crystal, space group, system, method, hole conductivity effective mass (directional harmonic mean) [m_0], energy relative to the unstrained structure [meV/atom], mean in-plane normal stress in the tension-positive convention [GPa]
Ca2Ta2O7, Fd-3m, "+2% biaxial strain in the (001) plane, other dimensions held", PBEsol, 1.642, 10.79, 6.875